First-principles data

A defect pair of Si-site Hf and O-site F in quartz (silica) (P3221) (global-minimum configuration found for each charge state) was studied in DFT-HSE06 (remark: not checked against measurements), where its lowest principal value of the defect elastic dipole, q = +1, Fermi energy at the valence-band maximum (expansion positive) equals -3.7 eV, its intermediate principal value of the elastic dipole tensor (positive = expansive) for charge state +1, Fermi level at the VBM equals 1.6 eV and its maximum eigenvalue of the elastic dipole tensor Pij for q = +1 and EF = E_VBM (positive = expansive) equals 6.7 eV. Within DFT-r2SCAN, Mg on Si's site next to Mg on Si's site in 4H-SiC (P63mc) (in its lowest form at each charge) (remark: the spin is unsure; not checked against measurements) is found to have a minimum principal component of the elastic dipole tensor for q = 0 (positive = expansive) of 16.8 eV, a median of the three elastic dipole tensor eigenvalues for the defect with charge 0 (positive when the crystal tends to expand) of 20.7 eV and a largest eigenvalue of the defect force-dipole tensor at charge 0 (positive when the defect expands the lattice) of 25.1 eV. Ga-site Os in gallium nitride (GaN) (global-minimum configuration found for each charge state) was studied in DD-r²SCAN (remark: not checked against measurements), where its minimum principal component of the elastic dipole tensor for q = 0 (positive = expansive) equals 1.3 eV, its median of the three elastic dipole tensor eigenvalues for the defect with charge 0 (positive when the crystal tends to expand) equals 4.5 eV and its largest eigenvalue of the defect force-dipole tensor at charge 0 (positive when the defect expands the lattice) equals 10.3 eV. Within DFT-HSE06, a defect pair of Hf-site Sc and O-site S in monoclinic hafnium oxide (global-minimum configuration found for each charge state) (remark: not checked against measurements) is found to have a lowest principal value of the defect elastic dipole, q = -1, Fermi energy at the valence-band maximum (expansion positive) of -2.1 eV, an intermediate principal value of the elastic dipole tensor (positive = expansive) for charge state -1, Fermi level at the VBM of 11.5 eV and a maximum eigenvalue of the elastic dipole tensor Pij for q = -1 and EF = E_VBM (positive = expansive) of 21.9 eV. A defect pair of a substitutional N impurity and a substitutional Be impurity in carbon (C) (Fd-3m) (global-minimum configuration found for each charge state) was studied in DFT-r2SCAN, where its lowest principal value of the defect elastic dipole, q = +1, Fermi energy at the valence-band maximum (expansion positive) equals 7.9 eV, its intermediate principal value of the elastic dipole tensor (positive = expansive) for charge state +1, Fermi level at the VBM equals 7.9 eV and its maximum eigenvalue of the elastic dipole tensor Pij for q = +1 and EF = E_VBM (positive = expansive) equals 14.8 eV. Within DD-r²SCAN, a defect pair of a substitutional Zn impurity and a substitutional Te impurity in silicon (Si) (global-minimum configuration found for each charge state) is found to have a lowest principal value of the defect elastic dipole, q = +1, Fermi energy at the valence-band maximum (expansion positive) of 4.6 eV, an intermediate principal value of the elastic dipole tensor (positive = expansive) for charge state +1, Fermi level at the VBM of 10.6 eV and a maximum eigenvalue of the elastic dipole tensor Pij for q = +1 and EF = E_VBM (positive = expansive) of 11.8 eV.